With RPBE on rescaled r2SCAN geometries, we obtain for a free-standing wire, 0.58 nm across and running along [10-10], of TaSi2 in P6_222 (Ta5Si10 per period, 15 atoms in total) (remark: not checked against measurements; partly reconstructed from the ideal cut) an excess energy with respect to bulk at 0 K of 1.155 eV/atom and an excess energy normalized by the nominal surface area at 0 K of 1.81 J/m^2.
Calculations on a freestanding 0.73-nm-thick (001)-oriented thin film of ZrSi2 in Cmcm (4-atomic-layer-thick film) with r2SCAN (remark: not checked against measurements) yield an excess energy with respect to bulk at 0 K of 0.448 eV/atom and an excess energy normalized by the nominal surface area at 0 K of 1.57 J/m^2.
Calculations on a free-standing wire, 2.05 nm across and running along [100], of Nb in Im-3m (60 atoms/cell) with RPBE on rescaled r2SCAN geometries (remark: not checked against measurements) yield an excess energy with respect to bulk at 0 K of 0.463 eV/atom and an excess energy normalized by the nominal surface area at 0 K of 2.05 J/m^2.
With r2SCAN, we obtain for a free-standing 0.75 nm diameter [10-10] nanowire of Pt2Al3 in P-3m1 (20 atoms per repeat, as Al12Pt8) (remark: not checked against measurements; partly reconstructed from the ideal cut; a lower structure may have been missed) an excess energy with respect to bulk at 0 K of 1.015 eV/atom and an excess energy normalized by the nominal surface area at 0 K of 1.91 J/m^2.